First-principles data

SrCu₂Al₉ [P6/mmm] by r²SCAN → density of states within about 0.4 eV of the Fermi energy 0.387 states/eV per atom
FeSi₂ (iron disilicide) [I4/mcm] by OFR2 (remark: not the ground state) → density of states within about 0.2 eV of the Fermi energy 0.362 states/eV per atom, spin polarisation in the vicinity of the Fermi level -19.95 %, largest local spin magnetic moment μ_spin 1.094 μ_B
Fr2MoCuI6 [Fm-3m], at 1.5 GPa by r2SCAN+rVV10 (remark: not the ground state) → largest local spin magnetic moment μ_spin 2.524 μ_B
PdF₄ (palladium tetrafluoride) [Fdd2] by HSE03 (remark: doubtful) → theoretical E_g^dir 2.794 eV
Pb2Cd2S3Se [R-3m] by PBEsol (remark: doubtful) → ε(0) 62
ordered In₀.₂₅Al₀.₇₅Sb [I4̄2m], +2% biaxial strain parallel to (100), zero out-of-plane strain by PBEsol → lowest Γ-point phonon frequency excluding acoustic modes (imaginary reported as negative) 56.33 1/cm
W4Cu [I4/mmm] by MACE-MPA-0 (machine-learned potential) → elastic tensor component C44 89.93 GPa, isotropic Poisson ratio (VRH) 0.349, polycrystalline longitudinal elastic wave velocity v_l 4.699 km/s, transverse acoustic velocity v_T in polycrystalline form 2.264 km/s, Debye temperature (elastic) 305.6 K
Al6PSb5 [P3m1] by PET-MAD-S 1.6 (machine-learned potential) → bulk modulus 55 GPa
B2 NiMn, +1.5% uniaxial deformation along [001] by LAK → total magnetic moment per atom 2.5 μ_B/atom
Lu₂CrAuC [P4/mmm], pressure: 4 GPa by PBEsol (remark: without LO-TO splitting) → ω_max(Γ) 698 1/cm
Mn₆Zn₂CN [Fm3̄m] by PBEsol → spin polarisation in the vicinity of the Fermi level -17.40 %, G_VRH 119.5 GPa, Hill-averaged Young's modulus 303.3 GPa, highest Γ-point phonon frequency of the simulation cell 734.5 1/cm, enthalpy of mixing ΔH_mix from the Pm3̄m end members Mn₃ZnC and Mn₃ZnN 0.697 meV atom⁻¹, isotropic Poisson ratio (VRH) 0.269
V₃Rh₂Pt [P4/mmm] by SevenNet-0 (machine-learned potential) (remark: without LO-TO splitting) → ω_max(Γ) 275 1/cm